| Crystal | Space group | System | Functional | Remark | Result |
|---|---|---|---|---|---|
| Au4Ag3Cd2 | C2/m | - | DFT (PBEsol) | - | Hill-averaged shear modulus GH 36.41 GPa; Hill Young's modulus EH 100.0 GPa; highest phonon frequency at q = 0 for the cell used in the calculation 152.9 cm^-1; ν (Hill average) 0.374; aggregate compressional wave velocity VP 3.565 km s⁻¹; S-wave velocity of the polycrystalline material 1.599 km s⁻¹ |
| InGaN2 | Pmc21 | (100) surface, 8.3 Å film | DFT (PBEsol) | - | E_vac − E_VBM 5.45 eV |
| Zr3Ir | C2 | Co substituting for Ir, 1 in 8 | DFT (PBEsol) | - | density of electronic states g(E) within roughly 0.4 eV on either side of the Fermi level 1.139 states/eV per atom |
| ZnTe | - | vanadium substituting for Zn, 6.25% V doping | DFT (PBEsol) | - | M_tot per cell 3 μ_B; highest spin moment of any atom 2.494 μ_B |
| SrSiO3 | Pna2_1 | Sb substituting for Si (SbSi), site fraction 1/8 | DD-PBE0 | doubtful | calculated maximum gap around the Fermi energy 4.262 eV |
| Sr3AgIn(001) slab | Cmcm | slab thickness = 5.6 Å | hybrid DFT (HSE06) | doubtful: it includes the strain energy of another functional's geometry | surface energy γ 0.45 J m-2 |
| RhCu2 | P-3m1 | (0001) surface, 12.5 Å film | BLYP | - | density of electronic states g(E) within roughly 0.2 eV on either side of the Fermi level 0.887 states/eV per atom |
| Co5Ni2Ga | Amm2 | neutral Co-on-Ni antisite (site 1 of 2), 32-atom cell | SOGGA11 | - | density of electronic states g(E) within roughly 0.4 eV on either side of the Fermi level 1.208 states/eV per atom; spin polarisation in the vicinity of the Fermi level -50.44 %; M_tot per cell 33.45 μ_B; highest spin moment of any atom 1.594 μ_B |
| NbCo(10-10) slab | P6_3/mmc | slab thickness = 12.9 Å | hybrid DFT (HSE06) | doubtful: it includes the strain energy of another functional's geometry | surface energy γ 2.83 J m-2 |
| ZrNbCN | Pmm2 | Se substituting for N (next to 4 Nb and 2 Zr), 1 in 8 | HISS | - | density of electronic states g(E) within roughly 0.4 eV on either side of the Fermi level 0.201 states/eV per atom |
| TiNiGeSi(100) slab | Pmn2_1 | slab thickness = 7.7 Å | DFT (r2SCAN) | - | avg. NN distance rNN 2.406 angstrom; slab thickness between the outermost nuclei 6.154 angstrom; shortest interatomic distance 2.277 angstrom |
| orthorhombic Cu3AsS4 | - | Bi substituting for As (BiAs), site fraction 1/4 | DFT (LDA) | doubtful: it includes the strain energy of another functional's geometry | substitution energy E_sub 0.65 eV |
| SnGe9Si2 | Cm | neutral Ge vacancy (site 5 of 9), 36-atom cell | hybrid DFT (HSE06) | - | calculated energy of the lowest unoccupied state relative to the highest occupied state 0.000 eV |
| HMnCl3 | P-1 | sheet, 1 layer | hybrid DFT (HSE06) | not the ground state | net spin moment 1.00 μ_B/atom |
| SrMg2Rh2(100) slab | P4/mbm | slab thickness = 3.9 Å | rMGGAC | - | density of electronic states g(E) within roughly 0.2 eV on either side of the Fermi level 0.347 states/eV per atom |
| Mg5Si3 | I4/mcm | Ag substituting for Mg (AgMg) (5-fold site), site fraction 1/40 | DFT (PBEsol) | - | density of electronic states g(E) within roughly 0.4 eV on either side of the Fermi level 0.351 states/eV per atom |
| Ru2Si | C2/m | (100) surface, 14.6 Å film | hybrid DFT (HSE06) | - | density of electronic states g(E) within roughly 0.2 eV on either side of the Fermi level 0.473 states/eV per atom |
| Ca2Rh6B(111) slab | Fm-3m | slab thickness = 9.3 Å | DFT (LDA) | - | E_vac − EF 4.25 eV |
| YCuOSe(100) slab | P4/nmm | slab thickness = 3.8 Å | hybrid DFT (HSE06) | - | surface energy γ 0.66 J m-2 |
| Pt5Cu7(010) slab | C2/m | slab thickness = 12.1 Å | DFT (r2SCAN) | - | density of electronic states g(E) within roughly 0.2 eV on either side of the Fermi level 0.590 states/eV per atom |
| Sc2MnAgC | P4/mmm | neutral vacancy on the Mn sublattice (VMn), 30-atom host supercell, chemical potentials taken from the elemental phases | SevenNet-l3i5 (machine-learned potential) | not the ground state | defect formation energy 1.53 eV |
| ZnTiSiO5 | Cc | Bi substituting for Si (BiSi), site fraction 1/4 | vdW-DF-cx | - | M_tot per cell 1 μ_B; highest spin moment of any atom 0.195 μ_B |
| Ba2YS3 | - | (10-10) film, about 14 Å thick (on the ordered crystal's own axes), with Sr for the outermost Ba | hybrid DFT (HSE06) | - | density of electronic states g(E) within roughly 0.2 eV on either side of the Fermi level 0.250 states/eV per atom |
| Au3In | Pmmn | - | mBEEF | - | density of electronic states g(E) within roughly 0.4 eV on either side of the Fermi level 0.315 states/eV per atom |